Neutral Fe_{Co} (next to 6 Co, 7 Fe and 1 Pt) in Co7Fe5Pt2 (C2/m, no. 12) (28-atom cell) was studied in r²SCAN, where its mean outward shift of the defect site's first shell of neighbours equals 0.006 Å and its largest shift of a host atom equals 0.018 Å. Within r²SCAN, neutral V_{Pd} (next to 8 Pd and 4 Sb) in Cu2Pd5Sb (C2/m, no. 12) (32-atom cell) is found to have a mean outward shift of the defect site's first shell of neighbours of -0.043 Å and a largest shift of a host atom of 0.073 Å. Within r²SCAN, neutral V_{Ag} in Ag4Au5Zn4 (P-1, no. 2) (26-atom cell) is found to have a mean outward shift of the defect site's first shell of neighbours of -0.074 Å and a largest shift of a host atom of 0.189 Å. Within r²SCAN, a neutral Ga vacancy in YNiGa (Pnma) (24-atom cell) is found to have a mean outward shift of the defect site's first shell of neighbours of 0.150 Å and a largest shift of a host atom of 0.246 Å. Neutral Cu_{La} in CuIr3La2P4 (P-4m2, no. 115) (30-atom cell) was studied in PBEsol, where its mean outward shift of the defect site's first shell of neighbours equals -0.038 Å and its largest shift of a host atom equals 0.675 Å. Neutral Se_{S} (site 2 of 2) in SSe3W2 (P3m1, no. 156) (48-atom cell) was studied in r2SCAN+rVV10, where its mean outward shift of the defect site's first shell of neighbours equals 0.034 Å and its largest shift of a host atom equals 0.036 Å. Within r²SCAN, neutral V_{Pt} (next to 4 Cu and 4 Pt) in Ba2Cu5Pt5 (Pmmm, no. 47) (24-atom cell) is found to have a mean outward shift of the defect site's first shell of neighbours of 0.001 Å and a largest shift of a host atom of 0.059 Å. Within PBEsol, neutral In_{Ti} in Hf2InNTi (P4/mmm, no. 123) (30-atom cell) is found to have a mean outward shift of the defect site's first shell of neighbours of 0.223 Å and a largest shift of a host atom of 0.223 Å.